First-principles data

| formula | symmetry | case | theory | remark | low-frequency dielectric constant | experiment |
|---|---|---|---|---|---|---|
| rhombohedral lithium niobate | R3c | -2% biaxial strain parallel to (0001) | r²SCAN | - | 32 | unstrained LiNbO3 (R3c): static permittivity = 28 (single crystal, along polar axis) |
| carbon | Fd-3m | sheared by +1.12% between the [001] and [110] axes | r²SCAN+D3(BJ)-ATM | - | 6 | unstrained C (cubic, Fd-3m): static permittivity = 5.7 |
| CsNaSe | P4/nmm | - | PBEsol | - | 9 | - |
| LaBS<sub>3</sub> | C2/m | - | PBEsol | - | 20 | - |
| IrLiS<sub>2</sub> | P3m1 | - | PBEsol | doubtful | 13 | - |
| Sn<sub>2</sub>AgCuSc<sub>2</sub>S<sub>6</sub> | Cm | [100] axis strained uniaxially by +2% | PBEsol | doubtful | 34 | - |
| KMg<sub>4</sub>SbBi<sub>2</sub> | P4/mmm | - | r²SCAN | doubtful | 17 | - |
| KHBrI | Pm | - | PBEsol | - | 7 | - |